Calculated properties

diffusion of the interstitial F along the Σ3 (111)[1-10] symmetric tilt grain boundary in CsCl-type IrAl
functional: RPBE
remark: not checked against measurements; some host atoms leave their sites in the lowest form
E_segr vs the same defect in bulk IrAl (<0 = bound): -3.50 eV